Calculated properties

crystal; system; theory; remark; result
hafnium oxide/crystalline Hf3TaN4 interface, with 7 O/nm² at the interface; -; r²SCAN; "a learned potential made the glass; this method failed its lab check"; effective work function 4.028 eV
interface of AlGaN (6.25% Al) with In0.125Al0.5Ga0.375N on GaN(0001); -; HSE06+SOC; -; "electron barrier from the first layer into the second 0.093 eV; calculated first layer's gap 3.346 eV; calculated second layer's gap 3.509 eV"
film of tetragonal platinum(II) sulfide (100) on rhombohedral Ge4As2Te7(0001); -; r2SCAN+rVV10 with HSE06 band edges; -; valence offset (film less substrate) -0.29 eV
Pd in place of Ni at the interface of NiSi2(110) on Si(110); 1.59×10¹⁴ per cm²; HSE06; "another sort of site lies lower; an idealized interface; the same calculation in r2SCAN failed its lab check"; "energy relative to the main interface site (in place of Si, in the first atomic layer of NiSi2) -0.26 eV; energy relative to the main interface site (in place of Ni, in the first atomic layer of NiSi2) 0.00 eV; energy relative to the main interface site (in place of Ni, in the interior of NiSi2) 0.28 eV"